DFT results

Q: What does optB88-vdW//rev-vdW-DF2 give for the reaction SiBr2Cl* → SiBrCl* + Br* on Si-terminated TaSi2(10-12) (remark: not checked against measurements)?
A: The energy of reaction with all species adsorbed separately is -0.27 eV.

Q: What does RPBE//rev-vdW-DF2 give for cyclopentadienyl adsorbates on cobalt (0001) (slab area 1.33 × 10⁻¹⁴ cm² per cell) (remark: not checked against measurements)?
A: The mean energy of formation per adsorbate from CH4(g) and H2(g) at 0.8 per nm² is 6.28 eV, the mean energy of formation per adsorbate from CH4(g) and H2(g) at 1.5 per nm² is 6.37 eV, the mean energy of formation per adsorbate from CH4(g) and H2(g) at 2.3 per nm² is 6.46 eV and the mean energy of formation per adsorbate from CH4(g) and H2(g) at 3.0 per nm² is 6.64 eV.

Q: What does transition-state theory on ωB97M-V//r2SCAN+rVV10 give for the reaction O-[C3H9Si]* + HfCp2Me2 → O-Hf(C5H5)2Me* + [C3H9Si]Me (HfCp2Me2 = bis(cyclopentadienyl)dimethylhafnium) at a full inhibitor layer of (dimethylamino)trimethylsilane (bound by SiMe3(NMe2) + H* → SiC3H9* + C2H7N; 2.5 per nm²) on a-HfO2 (6.7 OH/nm²) (supercell area 1.19 nm², p_gas = 10 Pa) (remark: not checked against measurements; from a constrained structure, not a true saddle; one patch of a glass that a learned potential made; the final products' energy is unknown; with estimated vibrations)?
A: The log₁₀ of the net reaction rate per surface site (s⁻¹) at 150 °C, side reactions ignored is -37.7, the log₁₀ of the net reaction rate per surface site (s⁻¹) at 250 °C, side reactions ignored is -31.0 and the log₁₀ of the net reaction rate per surface site (s⁻¹) at 350 °C, side reactions ignored is -26.4.

Task: estimate the r2SCAN result for a freestanding nanowire (growth direction [111], diameter 1.49 nm) of NiAl (nickel monoaluminide) in Pm-3m, #221 (74 atoms per unit cell, composition Al37Ni37).
Answer: average relaxation-induced bond strain with respect to the ideal as-cut geometry -0.8 % and maximum internuclear distance across the wire 13.8 angstrom

Q: What does r2SCAN give for an O atom (bonded to 1 Ga and 3 Zn; 3.79 Å from the defect) at interstitial H (charge -1; as a hydroxyl; nearest metals Ga at 2.5 Å, Zn at 2.6 Å, Zn at 2.6 Å, In at 2.6 Å and Zn at 2.7 Å) in a-In–Ga–Zn–O with cation ratio In:Ga:Zn = 1:1:4 (remark: not checked against measurements; a learned potential made the glass; it may ionize in a larger cell; metals trap two of the electrons, and in HSE06 such forms are almost never as stable as charge +1; without the cell's charged background, about 0.2 eV higher per unit of positive charge; with the core hole its sign may differ)?
A: The initial-state O 1s core-level binding energy shift relative to the O average in the defect-free film is 0.17 eV and the O 1s binding energy shift in the initial-state approximation, relative to the same atom without the defect is -0.02 eV.

Q: What does ωB97M-V/SMD//B3LYP-D4 give for the first transition state in the aqueous oxidation of the Si-Si bond of Si(SiH3)(OH)2-SiH3 (a cluster model of silicon) by H2O2 (3 further explicit waters, etchant at 1 mol/L, multistep oxidation; at this point: Si-O forms and H transfer)?
A: The Wiberg bond index of the Si–Si bond to the leaving group is 0.91, the partial charge on the central Si from IAO population analysis is 1.08 e, the IAO partial charge of the leaving silicon atom is 0.31 e and the Si-O Wiberg bond order (forming bond) is 0.36.

Q: What does r2SCAN on r2SCAN+rVV10 geometries give for intact adsorbed ZnEt2 on Mo(110), with half a layer of O in threefold hollows (2×1) (coverage 0.89 per nm²) (remark: at best metastable, as a reacted form is lower)?
A: The Φ_(surface+adsorbate) is 4.60 eV.

Q: What does r2SCAN on HSE06 geometries give for an O_N-H_i pair in AlN (aluminium nitride) (charge +1, spin 1/2, about Cs symmetry, nucleus: N with 4 Al at 1.89 to 1.92 Å and 1 H at 2.14 Å, 2.14 Å from the atom with the most spin) (remark: this charge is never the stable one; in a test radical the isotropic part was over 25% off the all-electron value)?
A: The ¹⁴N isotropic hyperfine coupling constant is 9.85 MHz and the b(¹⁴N) in A∥ = a + 2b is 3.05 MHz.

Task: estimate the LAK on r2SCAN geometries result for an O atom (neighbours Ga at 1.84 Å (which has 4 O), Zn at 1.92 Å (4 O), In at 2.06 Å (5 O); 2.42 Å from the defect) at interstitial H (charge 0; as H on metal; nearest metals Zn at 1.8 Å, Ga at 2.5 Å, Ga at 2.9 Å, Ga at 3.0 Å and Ga at 3.1 Å) in a-In–Ga–Zn–O with cation ratio In:Ga:Zn = 1:2:1 (remark: a learned potential made the glass; this form is never the stable one in HSE06).
Answer: ¹⁷O Fermi contact term -40.1 MHz, smallest-magnitude principal value of the ¹⁷O hyperfine tensor -28.0 MHz, principal ¹⁷O hyperfine coupling constant of intermediate magnitude -28.3 MHz and ¹⁷O hyperfine principal value (largest in magnitude) -64.0 MHz

Q: What does RPBE//r2SCAN+rVV10 give for the reaction O-H* + O-Ru(EtCp)* → (O)2Ru* + EtCpH (later ligand exchange; following O-H* + Ru(EtCp)(dmpd) → O-Ru(EtCp)* + Hdmpd; the grafted Ru is bonded to one O and one OH of the surface; dmpd = 2,4-dimethylpentadienyl) on amorphous SiO2 with 4.1 OH per nm² (1.45 nm² cell) (remark: r2SCAN+rVV10 missed its lab check on barriers; a spin crossing wasn't calculated; may be largely strain; one patch of a glass that a learned potential made)?
A: The Ea is 1.00 eV, the Ea,rev (from adsorbed products) is 0.19 eV and the overall reaction barrier, maximum energy rise from any state to a subsequent state, including product desorption is 3.12 eV.

Task: estimate the r2SCAN+rVV10 result for a Pca2_1 Hf0.5Zr0.5O2 (001) slab in vacuum (6 cation layers) (P ∥ c, alternating Hf/Zr planes, 2 H2O(ads) per face and 1 H⁺ moved (P+ face → P− face) per 26 Å²) (remark: not checked against measurements).
Answer: ⟨dM–O⟩ for μ_3-O at the negative polar surface 2.10 angstrom, average Bader charge of 3-fold cation-coordinated oxygen at the negatively polarized surface -1.31 e, ⟨dM–O⟩ for μ_4-O at the negative polar surface 2.19 angstrom, average Bader charge of 4-fold cation-coordinated oxygen at the negatively polarized surface -1.34 e, mean bond distance to the cation for 1-coordinate OH on the negatively polarised face 2.14 angstrom and mean q_Bader of OH bound to 1 cation (P− surface) -0.69 e

Q: What does harmonic transition-state theory on rev-vdW-DF2 give for CHC(C)OH(a) → CHC(C)O(a) + H(a) on the Cu(111) facet (remark: this method missed its lab check on barriers)?
A: The lg(k_fwd/s⁻¹) at 200 °C is -2.2, the lg(k_fwd/s⁻¹) at 300 °C is 0.6, the lg(k_fwd/s⁻¹) at 400 °C is 2.5 and the common logarithm of the rate constant of the back reaction in s⁻¹ per site, at 300 °C and unit coverages is 5.5.

Q: What does r2SCAN+rVV10 give for SiH2I2 adsorption on fluorinated β-Ga2O3(010) (2.9 F_t and 8.7 F_br per nm²) (molecular adsorption, coverage 0.73 nm⁻²) (remark: not checked against measurements; the surface is metastable, as it has a lower form; at best metastable, as a reacted form is lower in r2SCAN+rVV10)?
A: The Ead (negative values indicate attraction to the surface) is -1.12 eV.

Task: estimate the ωB97M(2)//PBE0-D3(BJ) result for the gas-phase reaction WOCl4(OH2) → WOCl4 + H2O (remark: this method missed its lab check).
Answer: BDE at 298 K 61.7 kJ mol⁻¹

Q: What does ωB97M-V//ωB97X-D3(BJ) give for Sr–I bond cleavage on electron attachment to gas-phase SrI giving I⁻ and neutral Sr (remark: not checked against measurements; the neutral has a lower form)?
A: The thermochemical threshold at 0 K is -0.22 eV.

Task: estimate the LAK on r2SCAN geometries result for an O atom (neighbours In at 2.09 Å (which has 6 O), In at 2.12 Å (4 O), In at 2.16 Å (5 O); 3.0 Å from the defect) at an O vacancy (charge +1; the missing O was bonded to 2 In and 1 Ga; nearest metals Ga at 1.8 Å, In at 2.1 Å, In at 2.4 Å, In at 2.8 Å and Ga at 3.4 Å) in a-In–Ga–Zn–O with cation ratio In:Ga:Zn = 2:1:1 (remark: not checked against measurements; a learned potential made the glass; this form is never the stable one in HSE06).
Answer: ¹⁷O Fermi contact term -47.2 MHz, smallest-magnitude principal value of the ¹⁷O hyperfine tensor -36.2 MHz, principal ¹⁷O hyperfine coupling constant of intermediate magnitude -36.3 MHz and ¹⁷O hyperfine principal value (largest in magnitude) -69.2 MHz